- gaseous GeCl(OH)3, name: chlorotrihydroxygermane: ωB97M-V without VV10//ωB97X-D3(BJ) permanent dipole moment 1.01 D
- C–Ni pair (neutral atoms, isolated), lowest electronic state located, positive if the negative end points away from Ni: scalar-relativistic r2SCAN dipole at 0.35 Å internuclear separation -1.85 D, dipole at 0.4 Å internuclear separation -2.31 D, dipole at 0.45 Å internuclear separation -2.52 D, dipole at 0.5 Å internuclear separation -0.59 D, dipole at 0.6 Å internuclear separation -0.70 D, dipole at 0.7 Å internuclear separation -1.05 D
- gaseous P(vinyl)3, name: trivinylphosphine: ωB97M-V without VV10//ωB97X-D3(BJ) permanent dipole moment 0.99 D
- gaseous Pr2B12C12H72N6, the dimer of Pr(C2H12B2N)3 (C2H12B2N has SMILES [BH3-][N+]([BH3-])(C)C), from the crystal with space group P21/c, 4 formula units per primitive cell: rev-vdW-DF2 permanent dipole moment 0.68 D